Computed values

According to GGA-PBEsol, Y3AlSb4 (space group R3m) has an E_f of -0.39 eV per atom. According to HSE06, kesterite CZGeSe has an E_f of -0.50 eV per atom. According to HSE06, Ga3AlAs2N2 (space group P3m1) (remark: doubtful: it includes the strain energy of another functional's geometry) has an E_f of -0.17 eV per atom. According to RPA@r2SCAN, titanium(III) nitride has an E_f of -1.76 eV per atom. Measurements on it find a formation enthalpy of -338 kJ/mol (rock-salt (B1), 293 K). According to PBEsol+D3(BJ), LaHS2 (space group P21/m) (remark: doubtful: it includes the strain energy of another functional's geometry) has an E_f of -1.52 eV per atom. At the r²SCAN level, TiVPd2Si4 (space group P4/mmm) shows an E_f of -0.38 eV per atom. According to LDA, InSb2Te (space group P-1) (remark: doubtful: it includes the strain energy of another functional's geometry) has an E_f of -0.11 eV per atom. According to revTPSS, MgCdSSe (space group P4/mmm) has an E_f of -0.95 eV per atom. According to PET-OMat-S (machine-learned potential), Zn3Al (space group I4/mmm) has an E_f of 0.02 eV per atom. According to PET-OMat-S (machine-learned potential), Y2VCu3 (space group R-3m) has an E_f of -0.01 eV per atom. According to r2SCAN+SOC, Nb2WVC4 (space group Cm) has an E_f of -0.20 eV per atom. At the LDA level, YBiO3 (space group R3c) (remark: doubtful: it includes the strain energy of another functional's geometry) shows an E_f of -2.71 eV per atom.